Computed values

monoclinic KAuTeSe2 (C2/c, #15) by PET-OMat-S+D3(BJ) (machine-learned potential) -> volume 28.6 Å³ per atom
trigonal yttrium(III) selenide (P-3m1, #164) by CHGNet 0.3.0 (machine-learned potential) -> volume 26.6 Å³ per atom